Simulation summary

We ran r²SCAN on Mg4P6ON12 in I-43m (at 300 K) and found that its median phonon group velocity (heat-carrying modes) is 4.9 km s⁻¹.

We ran DD-RSH-CAM on Li at the Zn position (Li(Zn)) in MgZnO2 in Pmc21 (remark: further charges may be stable) and found that its E(+1/0) - E_VBM is 1.57 eV and its E_CBM - E(+1/0) is 4.17 eV.

When NiCoP4O12 in C2/c (temp. 300 K) is calculated with r2SCAN+U, the median free path ℓ of the phonons that carry heat is 9.1 nm.

We ran HSE06 + spin-orbit coupling on electrons in Zn2InGaO5 in P63/mmc and found that its peak relaxation-time-normalized power factor at 600 K is 5.8 ×10¹⁰ W/(m K² s) and its peak relaxation-time-normalized power factor at 900 K is 10 ×10¹⁰ W/(m K² s).

When Sr2CuSi in Amm2 is calculated with r²SCAN, the asymmetry parameter of the electric field gradient at Cu is 0.06.

When a Ge antisite on the Ga site (Ge(Ga)) in ZnGa2GeN4 in I-42m (reservoirs: phases into which the host would decompose) is calculated with r2SCAN with HSE06 band edges (remark: further charges may be stable), the formation energy for EF in the middle of the band gap is -0.18 eV.

When Pd6PtZn in Fm-3m is calculated with r²SCAN, the energy of the lowest-lying plasmon is 23.08 eV.

When a Si–Cl defect pair (Si(Zr)–Cl(O)) in monoclinic ZrO2 is calculated with HSE06 (remark: some electrons of Si_Zr(-2) may be the host's own), the complex binding energy (n-type limit, EF = Ec, energy released on pairing) is 0.79 eV.

When MgNi2O4 in C2/m is calculated with r2SCAN+U, the electron DOS mass mde is 1.2 m_0, the effective density of states for electrons at T = 300 K is 3.3e+19 per cm³, the energy offset to the CBM of the other spin channel is 0.31 eV, the effective mass (holes) is 2.1 m_0 and the density-of-states mass md* for holes is 1.4 m_0.

When Ba5V5O14 in C2/m is calculated with r2SCAN+U shifted to the HSE06 gap, the index of refraction at 589 nm is 0.97 and the birefringence value (Δn) at λ = 589 nm is 0.779.

When germanium selenide (100) (Pnma)/lead selenide (111) (Fm-3m) is calculated with r2SCAN+rVV10 with HSE06 band edges (remark: this method missed its lab check), the Ec(GeSe) - Ec(PbSe) is 0.43 eV.

When AlB2-type CrB2 in P6/mmm is calculated with r2SCAN + spin-orbit coupling, the orbital moment μL of Cr with magnetisation parallel to [120] is -0.018 μB and the local orbital moment on Cr for spin quantisation along the a axis is -0.014 μB.

We ran r²SCAN on LaRhIrGe2 in I-4m2 and found that its Vzz at the Ir nucleus is -6.88 ×10²¹ V/m², its asymmetry parameter of the electric field gradient at Ir is 0.00, its absolute value of eQV_zz/h at the iridium nucleus is 136 MHz and its highest zero-field quadrupole resonance frequency of the Ir nuclei is 67.9 MHz.

When an interstitial Ru atom (Ru(i)) in ferroelectric orthorhombic HfO2 (growth conditions giving the lowest defect formation energy) is calculated with r2SCAN with HSE06 band edges (remark: further charges may be stable), the formation energy E_f of the defect with charge +2 for a Fermi level at the top of the valence band is -0.78 eV.

When K6OCl3 in R-3c is calculated with r2SCAN+rVV10, the Vzz at the K nucleus is -3.67 ×10²¹ V/m², the asymmetry parameter of the electric field gradient at K is 0.13, the absolute value of eQV_zz/h at the potassium nucleus is 5.34 MHz, the highest zero-field quadrupole resonance frequency of the K nuclei is 2.68 MHz, the Vzz at the O nucleus is 0.38 ×10²¹ V/m² and the asymmetry parameter of the electric field gradient at O is 0.00.

When a copper vanadium selenide (110) (P-43m)/indium antimonide (110) (F-43m) stack is calculated with r2SCAN+rVV10, the separation work is 0.45 J/m^2.

When the niobium pentoxide/molybdenum diselenide monolayer heterojunction is calculated with r2SCAN with hybrid band edges (remark: a learned potential made the glass; this method failed its lab check), the electron barrier height is -0.272 eV.

We ran HSE06 on RbTi2Cl8 in P-1 and found that its calculated Eg (direct) is 0.21 eV.

When the Mössbauer hyperfine parameters of 197Au in Sr2CaAu in Pnma is calculated with r²SCAN, the Mössbauer quadrupole splitting of gold is -1.52 mm/s, the Vzz at the Au nucleus is -13.1 ×10²¹ V/m² and the asymmetry parameter of the electric field gradient at Au is 0.76.

We ran HSE06 + spin-orbit coupling on the AlP0.25Sb0.75–GaAs0.125Sb0.875 heterointerface, strained to GaSb (001) (remark: the electron barrier from the first layer into the second and hole barrier from the first layer into the second missed their lab checks) and found that its Ec(GaAs0.125Sb0.875) - Ec(AlP0.25Sb0.75) is -0.325 eV.

When CdGa4Sb4S in R3m is calculated with r2SCAN+rVV10, the root mean square atomic displacement (Cd, ∥ c, 298 K) is 0.116 Å, the r.m.s. amplitude of thermal vibration of Cd transverse to the c-axis at T = 298 K is 0.135 Å, the root mean square atomic displacement (Ga, ∥ c, 298 K) is 0.112 Å, the r.m.s. amplitude of thermal vibration of Ga transverse to the c-axis at T = 298 K is 0.112 Å, the root mean square atomic displacement (Sb, ∥ c, 298 K) is 0.103 Å and the r.m.s. amplitude of thermal vibration of Sb transverse to the c-axis at T = 298 K is 0.106 Å.

We ran r2SCAN+U on quadruple perovskite LaMn3Cr4O12 (temp. 300 K) and found that its median free path ℓ of the phonons that carry heat is 120 nm, its median phonon group velocity (heat-carrying modes) is 4.1 km s⁻¹ and its median heat-carrier lifetime is 30 ps.

When CrGeS3 in P21/m is calculated with r2SCAN + spin-orbit coupling, the magnetic anisotropy constant K is 0.038 MJ/m³ and the magnetic anisotropy energy (MAE) is 0.022 meV per magnetic atom.

We ran r²SCAN on La2Pt4AuSi3 in P-4m2 and found that its Vzz at the Au nucleus is 13.6 ×10²¹ V/m² and its asymmetry parameter of the electric field gradient at Au is 0.00.